DFT results

In the lab, MgTi2O5 (Cmcm) shows a formation enthalpy of -2508.1 kJ/mol (298 K).
Q: What does r2SCAN+U give for MgTi2O5 (magnesium dititanate) in C2/m (spin-restricted)?
A: The formation energy is -3.15 eV per atom.

Task: estimate the r2SCAN+rVV10 result for CaHgPoTe in Pmmm.
Answer: bulk modulus B 44 GPa

Q: What does r²SCAN give for TiMo3Sn2 in P3m1?
A: The formation energy is -0.06 eV per atom.

Task: estimate the r²SCAN result for KMn2Cu2AsSe2 in P4mm.
Answer: shear modulus 13 GPa and Young's modulus of elasticity 35 GPa

Q: What does HSE06 give for KGd2Cl4 in C2/m?
A: The calculated electronic band gap is 1.23 eV.

Q: What does r²SCAN give for TlYbZnCl7 in P-1 (remark: the magnetic order is undecided)?
A: The maximum local moment m_max is 0.82 μB, the saturation magnetization is 0.04 T, the abs((N_↑ − N_↓)/(N_↑ + N_↓)) at EF is 100 % and the energetic preference for ferromagnetism over the lowest-lying alternative ordering is 0.0 meV per magnetic atom.

Q: What does r2SCANh give for CdAuS2 in P-1?
A: The atomic volume is 22.1 Å³/atom.

Q: What does r²SCAN give for Mn2ZnC in R-3m?
A: The formation energy is -0.08 eV per atom.

Task: estimate the r2SCAN+rVV10 result for YBiHfO5 in P2_1/c.
Answer: ρ_calc 8.19 g/cm^3, energy relative to competing phases 42 meV per atom and cohesion energy 6.56 eV per atom

Q: What does HSE06 give for MoBr2F2 in Cmce?
A: The HSE06 mean altermagnetic band splitting is 0.109 eV.

Q: What does r²SCAN give for Sr2LaScO5 in P1?
A: The ρ_calc is 5.24 g/cm^3, the energy relative to competing phases is 46 meV per atom and the cohesion energy is 6.27 eV per atom.

Task: estimate the r²SCAN result for Co6Ag3C in Fmmm.
Answer: shear modulus 46 GPa and Young's modulus of elasticity 125 GPa

Task: estimate the r²SCAN result for CoRu3As8 in P2/m.
Answer: atomic volume 16.6 Å³/atom

Task: estimate the r2SCAN+rVV10 result for Cr4SeS5 in Iba2.
Answer: atomic volume 17.9 Å³/atom

Q: What does r²SCAN give for Sr2CdPb in Fm-3m?
A: The ρ_calc is 6.12 g/cm^3, the energy relative to competing phases is 2 meV per atom, the cohesion energy is 2.46 eV per atom and the D(EF) is 0.09 per eV per atom.

Task: estimate the r²SCAN result for Fe4CuAl5 in P4/m.
Answer: ρ_calc 5.57 g/cm^3, energy relative to competing phases 25 meV per atom, cohesion energy 4.27 eV per atom and D(EF) 0.34 per eV per atom

Task: estimate the G₀W₀@HSE06 result for FeF3 in Cmcm (start: HSE06).
Answer: G0W0 quasiparticle band gap with an HSE06 starting point 4.57 eV, minimum spin-conserving direct band gap (HSE06+G0W0) 4.58 eV, splitting between majority- and minority-spin conduction band edges in HSE06-based G0W0 0.00 eV and exchange splitting of the valence band maximum from G0W0 on top of HSE06 0.00 eV

Q: What does r2SCAN+rVV10 give for GaSnNO4 in Pmn2_1?
A: The ρ_calc is 5.13 g/cm^3, the energy relative to competing phases is 33 meV per atom and the cohesion energy is 4.84 eV per atom.

Q: What does r²SCAN give for Cs4PH2I3 in Fmm2?
A: The formation energy is -1.21 eV per atom.

Task: estimate the r²SCAN result for Co6BeSi12 in Cm.
Answer: formation energy -0.28 eV per atom

Task: estimate the r²SCAN result for Ba2LaTaO6 in C2/m.
Answer: atomic volume 16.2 Å³/atom

Task: estimate the r²SCAN result for TmSc3O6 in R3.
Answer: atomic volume 12.4 Å³/atom

Q: What does r2SCAN+U give for ZnV7O12 in P1?
A: The bulk modulus B is 207 GPa.

Task: estimate the r2SCAN+rVV10 result for SrI2 (strontium diiodide) in Pbca.
Answer: total magnetic moment per atom 0.00 μB per atom

Task: estimate the r²SCAN result for Cs2EuO2 in Pbcn.
Answer: atomic volume 26.6 Å³/atom

Q: What does r2SCAN+rVV10 give for the (100) surface of MgB4O7 in Iba2 (remark: perhaps lowered by a distortion)?
A: The surface energy per unit area is 1.24 J/m².

Task: estimate the r2SCAN+rVV10 result for Ni3Ga2Sb4 in P2_1/m.
Answer: formation energy -0.24 eV per atom

Q: What does r2SCAN+U+rVV10 give for MnInO(AsO4) in Pnnm?
A: The formation energy is -1.74 eV per atom.

Q: What does r2SCAN+rVV10 give for FeP3N6 in P-1?
A: The formation energy is -0.43 eV per atom.

Task: estimate the r2SCAN+rVV10 result for Cu4AlP2 in R-3m.
Answer: total magnetic moment per atom 0.00 μB per atom

Task: estimate the r2SCAN+rVV10 result for Al2Te3 (dialuminum tritelluride) in C2/m (spin-restricted).
Answer: atomic volume 33.2 Å³/atom

Task: estimate the r²SCAN result for In2MoO6 in C2/c.
Answer: atomic volume 12.4 Å³/atom